Simulation summary

r2SCAN gives a complex of Mo incorporated on the In sublattice and a vacancy on the In sublattice in cubic indium oxide a binding energy of the complex (positive means attraction) for Mo_In^• + V_In′ -> (Mo_In–V_In)^× of 4.10 eV.

PBE0 predicts that a complex of C incorporated on the O sublattice and Sr incorporated on the Zr sublattice in m-zirconia (remark: C_O–Sr_Zr(+4) is lower with its parts further apart; the host may rearrange around C_O–Sr_Zr(+4); C_O–Sr_Zr(+4) may not be converged; C_O(+6) may not be converged) has a binding energy of the complex (positive means attraction) for C_O^•••••• + Sr_Zr′′ -> (C_O–Sr_Zr)^•••• of 2.79 eV.

HSE06 predicts that a complex of C incorporated on the O sublattice and the F interstitial in quartz (silica) (space group P3221) (remark: C_O–F_i(+3) can rearrange into a lower defect; C_O–F_i(+3) may not be converged; C_O–F_i can rearrange into a lower defect; the host may rearrange around C_O–F_i(+3); F_i(+1) can rearrange into a lower defect; F_i can rearrange into a lower defect) has a binding energy of the complex (positive means attraction) for C_O^•• + F_i^• -> (C_O–F_i)^••• of 4.30 eV.

HSE06 gives Ta on Hf's site next to interstitial H in HfO2 (space group Pca21) (remark: some electrons of Ta_Hf–H_i(-6) may be the host's own; Ta_Hf–H_i(-6) may not be converged; some electrons of Ta_Hf(-5) may be the host's own; Ta_Hf(-5) may not be converged) a binding energy of the complex (positive means attraction) for Ta_Hf′′′′′ + H_i′ -> (Ta_Hf–H_i)′′′′′′ of 0.08 eV.

HSE06 gives a complex of B incorporated on the Si sublattice and B incorporated on the Si sublattice in beta-silicon nitride a binding energy of the complex (positive means attraction) for E_F = E_v + E_g/2 of -0.75 eV and a binding energy of the complex (positive means attraction) for n-type limit, E_F = E_c of -0.75 eV.

PBE0 gives a complex of Sc incorporated on the Hf sublattice and Sr incorporated on the Hf sublattice in ordered Hf0.5Zr0.5O2 (space group Pc) (alloy in an ordered configuration) (remark: the host may rearrange around Sc_Hf–Sr_Hf(+1); the host may rearrange around Sr_Hf(+1)) a binding energy of the complex (positive means attraction) for Sc_Hf^× + Sr_Hf^• -> (Sc_Hf–Sr_Hf)^• of 0.68 eV.

r2SCAN gives a complex of Cl incorporated on the Te sublattice and a vacancy on the Cd sublattice in zinc blende cadmium telluride (space group F-43m) a binding energy of the complex (positive means attraction) for Cl_Te^• + V_Cd′′ -> (Cl_Te–V_Cd)′ of 1.02 eV.

HSE06 predicts that C on O's site next to Zr on Al's site in α-Al2O3 (space group R-3c) (remark: C_O–Zr_Al(-3) has rearranged away from the named sites; the host may rearrange around C_O–Zr_Al(-3)) has a binding energy of the complex (positive means attraction) for n-type limit, E_F = E_c of 0.09 eV.

r2SCAN gives Cl on S's site next to Nb on W's site in 2H-WS2 (space group P63/mmc) a binding energy of the complex (positive means attraction) for Cl_S^• + Nb_W′ -> (Cl_S–Nb_W)^× of 0.78 eV.

PBE0 gives a complex of S incorporated on the N sublattice and S incorporated on the N sublattice in wurtzite aluminum nitride (space group P63mc) a binding energy of the complex (positive means attraction) for S_N^• + S_N^• -> (S_N–S_N)^•• of -0.59 eV, a binding energy of the complex (positive means attraction) for S_N^× + S_N^• -> (S_N–S_N)^• of -0.07 eV and a binding energy of the complex (positive means attraction) for S_N^× + S_N^× -> (S_N–S_N)^× of 0.14 eV.

HSE06 gives a complex of Hf incorporated on the Ge sublattice and a vacancy on the Ge sublattice in α-quartz germanium dioxide (remark: the host may rearrange around Hf_Ge–v_Ge(+1); v_Ge can rearrange into a lower defect) a binding energy of the complex (positive means attraction) for Hf_Ge^• + V_Ge^× -> (Hf_Ge–V_Ge)^• of 2.20 eV.

HSE06 predicts that a complex of Mg incorporated on the Ga sublattice and Sc incorporated on the Ga sublattice in wurtzite gallium nitride has a binding energy of the complex (positive means attraction) for Mg_Ga^× + Sc_Ga^× -> (Mg_Ga–Sc_Ga)^× of 0.02 eV and a binding energy of the complex (positive means attraction) for Mg_Ga′ + Sc_Ga^× -> (Mg_Ga–Sc_Ga)′ of 0.01 eV.